With HSE, we obtain for the (100) facet of IrNi₃B₂ (C2/m) (11.3 Å slab) a work function of 5.23 eV.
Calculations on the (11-20) facet of Hf₃ZrCN₂ (R3m) (8.0 Å slab) with LDA yield a work function of 3.13 eV.